First-principles data

HSEsol predicts that FrCs3Br4 (Cmmm) (remark: without LO-TO splitting) has a highest-frequency Γ mode without LO–TO splitting of 85 cm-1.
r2SCAN gives calcium peroxide (CaO2) (Immm, #71) (remark: without LO-TO splitting) a highest-frequency Γ mode without LO–TO splitting of 903 cm-1.
MACE-MPA-0 (machine-learned potential) gives titanium arsenide (TiAs) (P-6m2, #187) (remark: without LO-TO splitting) a highest-frequency Γ mode without LO–TO splitting of 205 cm-1.
r2SCAN predicts that VPd (Pmma) (+1.5% uniaxial strain along [100], other dimensions held) (remark: without LO-TO splitting) has a highest-frequency Γ mode without LO–TO splitting of 224 cm-1.